DFT results

Ir$_{2}$Pt (Cmcm, #63), (010)-oriented surface, film thickness 11.6 Å / vdW-DF / E$_{vac}$ − E$_{F}$ 5.55 eV
Ta$_{4}$Mo (I4/mmm, #139) / PBEsol / atomic volume 17.1 Å^3/atom
Mn$_{2}$FePt$_{2}$Ni$_{7}$ (Cmmm, #65), neutral iron antisite on the platinum site (Fe$_{Pt}$), 24-atom host supercell / AM05 / density of electronic states g(E) within roughly 0.4 eV on either side of the Fermi level 0.987 states/eV per atom / spin polarization near the Fermi level -10.77 % / total spin magnetic moment of the cell 31.05 μB / maximum local spin moment 3.440 μB
LaYPt$_{2}$ (Amm2, #38) / r2SCAN+D3(BJ)-ATM / density of electronic states g(E) within roughly 0.4 eV on either side of the Fermi level 0.647 states/eV per atom
AgS$_{2}$ (Cc, #9) / r2SCAN / computed largest energy gap near the Fermi level 1.822 eV / computed highest occupied to lowest unoccupied eigenvalue gap 1.822 eV
Ca4O3F2 (C2/m), (110) surface, 12.6 Å film / PBEsol / surface energy per unit area 1.45 J/m^2
Ti$_{3}$MoSi$_{4}$ (Pm, #6), neutral titanium antisite on the molybdenum site (Ti$_{Mo}$), 32-atom host supercell / rSCAN / density of electronic states g(E) within roughly 0.4 eV on either side of the Fermi level 0.505 states/eV per atom
Pb$_{2}$SnS$_{2}$Se (P$\bar{3}$m1, #164), (11$\bar{2}$0)-oriented surface, film thickness 8.4 Å / PBEsol / E$_{vac}$ − E$_{VBM}$ 4.42 eV
SrMnAsO6 (P312), neutral O interstitial, 27-atom cell / r2SCAN / maximum host-atom displacement 1.267 angstrom
Ag2SiS3 (Cmc21), (100) surface, 5.7 Å film / PBEsol / surface energy per unit area 0.21 J/m^2
SrCa$_{4}$S$_{5}$ (C2/m, #12), (110)-oriented surface, film thickness 11.4 Å / r2SCAN+D3(BJ) / conduction band minimum below the vacuum level 2.29 eV
Ba$_{2}$HgO$_{3}$ (C2/c, #15) / HSE06 / density 7.386 g/cc / nearest-neighbor distance averaged over all atoms 2.329 angstrom / cell length a 6.267 angstrom / b-axis length 11.81 angstrom / unit-cell edge length c 12.75 angstrom / conventional unit cell angle β 94.18 deg
MgY$_{2}$Rh$_{3}$ (P$\bar{3}$m1, #164) / rev-vdW-DF2 (remark: doubtful: it includes the strain energy of another functional's geometry) / enthalpy of formation -0.75 eV/atom
CrS$_{2}$ (R3m, #160), sheet, 1-layer / HSE06+D3 / conduction band minimum below the vacuum level 4.73 eV
In$_{2}$Al$_{2}$S$_{3}$Se, sheet / PBEsol (remark: doubtful) / conduction band minimum below the vacuum level 4.07 eV
HfZrMoN$_{3}$ (P$\bar{6}$m2, #187), neutral molybdenum monovacancy (V$_{Mo}$), 48-atom cell, μ$_{i}$ = μ$_{i}$(pure element) / HSE06 (remark: doubtful: it includes the strain energy of another functional's geometry) / E$_{form}$ 0.26 eV
Nb$_{5}$WC$_{2}$N$_{4}$ (P3m1, #156), boron substituting for nitrogen (B$_{N}$) (site 4 of 4), substituted fraction x = 1/16 / PET-OMAD-S (machine-learned potential) / substitution energy E$_{sub}$ 3.24 eV
HfZr4Se10 (C2/m), sheet, 1 layer / PET-OMat-S+D3(BJ) (machine-learned potential) / enthalpy of formation -1.23 eV/atom
MgPbSnS$_{3}$ (P3m1, #156), (11$\bar{2}$0)-oriented surface, film thickness 4.0 Å / HISS / computed VBM–CBM gap 3.32 eV
stibnite Sb2S3 (Pnma), Pd substituting for Sb (3-fold site), 1 in 16 / MS1 (remark: doubtful: the moment doesn't fit the electron count, so bands are partly filled on this k-mesh) / total spin magnetic moment of the cell 0.815 μB / maximum local spin moment 0.079 μB
Co$_{2}$Ni$_{2}$GeSi$_{3}$ (Pm, #6), neutral silicon antisite on the germanium site (Si$_{Ge}$), 32-atom cell, μ$_{i}$ = μ$_{i}$(pure element) / mBEEF (remark: doubtful: it includes the strain energy of another functional's geometry) / E$_{form}$ -0.24 eV
Ca$_{2}$TiO$_{4}$ (Fddd, #70), neutral calcium monovacancy (V$_{Ca}$), 28-atom cell, μ$_{i}$ = μ$_{i}$(pure element) / PBEsol / E$_{form}$ 9.61 eV
Fr$_{4}$RbBr$_{5}$ (Immm, #71), (100)-oriented surface, film thickness 10.2 Å / r2SCAN / surface energy per unit area 0.18 J/m^2
Zr2Nb2Fe4AsP3 (Pm) / PBEsol / density of electronic states g(E) within roughly 0.4 eV on either side of the Fermi level 0.675 states/eV per atom / formation energy referenced to the Pmn21 phases of ZrNbFe$_{2}$P$_{2}$ and ZrNbFe$_{2}$As$_{2}$ 5.175 meV per atom